Calculated properties

r2SCAN+U gives Ca2NpO5 (C2/c) a magnitude of the spin contribution to the neptunium magnetic moment in the presence of SOC of 0.92 Bohr magnetons.
r2SCAN gives Mo2Mn3Ni (P63/mmc, no. 194) an elastic modulus c11 of 274 GPa, an elastic modulus c12 of 65.4 GPa, an elastic modulus c13 of 103 GPa, an elastic modulus c33 of 365 GPa and an elastic modulus c44 of 97.9 GPa.